We ran DFT (PBEsol) on Y2C3N6 (C2/m) (biaxially strained by +2.4% in the (001) plane, cell otherwise fixed) (remark: doubtful) and found that its direction-averaged hole mass m_h (harmonic mean) is 1.501 m_0. When C6H6TlIO2 (P-1) (keeping the C6H6AlIO2 lattice) is calculated with rVV10, the direction-averaged hole mass m_h (harmonic mean) is 3.531 m_0.